Calculated properties

The (100) surface of Al5As4Sb (I-4m2) (8.2 Å film) was studied in DFT (PBEsol), where its ionization energy equals 5.01 eV.
Within PET-MAD-S 1.6 (machine-learned potential), the Vac(Si) (q = 0) defect (site 4 of 5) in trigonal Ge₇Si₅ (No. 156) (Si-rich limit, 48-atom supercell) is found to have a formation energy of 2.71 eV.
Within r²SCAN+rVV10, trigonal TaMoS₂Se₂ (No. 156) (biaxially strained by -1.5% in the (0001) plane) (remark: doubtful: the average over energy may be far from the value at the Fermi level itself, and can even change the other way) is found to have a density of states within about 0.4 eV of the Fermi level of 0.337 states/eV per atom.
Within DFT (LDA), the wurtzite carborundum(101̄0) surface (d_slab = 8.0 Å, hydrogen termination) (remark: doubtful: it includes the strain energy of another functional's geometry) is found to have a surface energy relative to the bulk and H2 molecules of -0.100 J/m².
Within PBE+D3(BJ), a sheet of Ga2TeSe (P63mc) (3 layers) (remark: doubtful) is found to have an ionization energy of 5.43 eV.
Measurements on AlAs (F-43m) find an electron affinity of 3.5 eV (approximate value). the aluminium arsenide(110) surface (14.2 Å thick film) was studied in PBE+D3, where its electron affinity equals 4.51 eV.
Within DFT (r2SCAN), the orthorhombic WSnTe₄(110) surface (No. 74) (5.6 Å thick film) is found to have a mean distance to the nearest neighbour of 2.683 Å, a distance between the film's outermost nuclei of 3.535 Å and a shortest distance between two atoms of 2.562 Å.
Within WC, the orthorhombic In₂GaP₃(010) surface (No. 44) (18.2 Å thick film) is found to have an electron affinity of 4.06 eV.
Within DFT (PBEsol), the Vac(Zr) (q = 0) defect in C14 zirconium dialuminide (No. 194) (supercell of 36 atoms) is found to have a density of states within about 0.4 eV of the Fermi level of 0.365 states/eV per atom.
Experimentally, the (110) surface of InSb (F-43m) has an electron affinity of 4.59 eV (single crystal, (110) face, photoelectric threshold minus gap). The (110) surface of zinc-blende InSb (F-43m) (11.7 Å film) was studied in hybrid DFT (HSE06), where its electron affinity equals 3.71 eV.
A neutral W vacancy in WMo (Imma) (36-atom cell) was studied in DFT (r2SCAN), where its density of states within about 0.4 eV of the Fermi level equals 0.505 states/eV per atom.
The (001) surface of LiCoAs (P4/nmm) (6.1 Å film) was studied in DFT (PBEsol), where its density of states within about 0.2 eV of the Fermi level equals 0.855 states/eV per atom.
AgAu4In5 (Pm) was studied in DFT (LDA), where its formation energy equals -0.12 eV per atom.
Within Stillinger-Weber (force field), rhombohedral CdHgZn₃S₅ (No. 160) is found to have a lowest optical phonon at the zone centre (negative if imaginary) of 39.02 cm⁻¹.
Within DFT (PBEsol), the Cu3Au-type MnPt₃(111) surface (4.5 Å thick film) is found to have a surface energy of 2.00 J/m².
The S(Se) defect in tetragonal Hg₃SeTe₂ (No. 119) (1 in every 5 substituted) was studied in PBE+D3(BJ), where its calculated gap between filled and empty levels equals 0.000 eV.
Within DFT (PBE), SnSiO4 (Cmmm) is found to have a lattice constant a of 6.328 Å, a lattice constant b of 6.506 Å, a lattice constant c of 2.979 Å, a density of 5.708 g/cm³, a mean distance to the nearest neighbour of 1.854 Å and a mean distance from Si to its 6 nearest neighbours of 1.846 Å.
Within WC, Sm (R-3m) is found to have a magnetic moment of 6.53 μB per atom.
Within DFT (PBEsol), the rhombohedral GeSb₂Se₂Te₂(101̄1) surface (No. 166) (11.0 Å thick film) is found to have an ionization energy of 4.52 eV.
Within DFT (r2SCAN), the (11-20) surface of CdHgSeTe (P3m1) (11.4 Å film) is found to have an ionization energy of 5.47 eV.
Within DFT (PBEsol), the Cd(Zn) (q = 0) defect in rhombohedral ordered Cd₀.₆Zn₀.₄O (No. 166) (supercell of 30 atoms) is found to have a mean outward shift of the defect site's first shell of neighbours of 0.121 Å and a largest shift of a host atom of 0.121 Å.
Within DFT (PBE), the N(O) defect (site 4 of 4) in monoclinic ordered Mg₀.₂₅Zn₀.₇₅O (No. 6) (N doping level: 6.25%) is found to have a lattice constant a of 5.271 Å, a lattice constant b of 3.306 Å, a lattice constant c of 5.659 Å, a mean distance from the doped site to its 4 nearest neighbours of 1.997 Å and a change in volume per atom of 0.270 %.
Si substituting for Ti in HfZr2TiO8 (Pm) (1 in 4) was studied in DFT (r2SCAN) (remark: doubtful: it includes the strain energy of another functional's geometry), where its substitution energy equals 1.89 eV.
the orthorhombic FePdNi(010) surface (No. 44) (7.0 Å thick film) was studied in DFT (PBEsol), where its work function equals 4.65 eV.